Computed values

compound  system  method  remark  C_Q (e²qQ/h) of ¹⁷O [MHz]
amorphous InGaZnO4 of low density (5.53 g/cm³)  O atom (bonded to 1 In and 2 Ga; 2.83 Å from the defect) at an O vacancy (charge +2; the missing O was bonded to 2 In and 1 Ga; nearest metals In at 2.1 Å, In at 2.5 Å, Ga at 2.6 Å, Ga at 3.2 Å and Zn at 3.6 Å)  HSE06 on r²SCAN geometries  such values missed their lab check; a learned potential made the glass; includes a lasting rearrangement of the glass  5.67